Crystal  Symmetry  Case  Method  E_vac − E_CBM [eV]
YInN2(001) slab  I4_1/amd  9.4 Å thick layer  r²SCAN+rVV10  3.81
Ta2AsP(010) slab  Imm2  3.4 Å thick layer  PBE  4.74
CdHgZnTe3  Imm2  (100) surface, 9.0 Å film  PBE  3.88
Ga5As4Sb  R3m  (11-20) surface, 6.2 Å film  PBE  4.61